Computed values

At the r²SCAN level, CoMn3N4 (I-42m) shows a bulk modulus of 161 GPa. At the r²SCAN+rVV10 level, Ba2NpS4 (Pbam) shows a sizes of spin moments (with spin-orbit coupling, Np) of 2.78 μB and a net spin moment (with spin-orbit coupling) of 2.87 μB per formula unit. At the r²SCAN+rVV10 level, Tl2HgPaI6 (R3) shows an electrons per atom (filled shells, Pa 5f) of 1.8, a band centre from the valence band top (filled shells, Pa 5f) of -0.88 eV, an electrons per atom (filled shells, I 5p) of 5.2 and a band centre from the valence band top (filled shells, I 5p) of -2.58 eV. According to r²SCAN, Ni12Ga3As (P4/mmm) has a net magnetic moment of 0.00 μB per atom.